Simulation summary

formula & space group & case & method & remark & ΔBE(Hf 4f) vs. defect-free bulk [eV] \\
\hline
monoclinic hafnia & P2$_{1}$/c & F$_{\mathrm{O}}$-F$_{\mathrm{O}}$ complex, charge -2, on the O site with 3 Hf at 2.04 to 2.14 Å, atom: Hf with 5 O at 2.06 to 2.66 Å and 1 F at 2.25 Å, 1.8 Å from the defect & HSE06 ΔSCF on r2SCAN geometries & such values missed their lab check, which had only other elements; the frozen core may make Hf's shifts 10 to 20% too large & -2.39 \\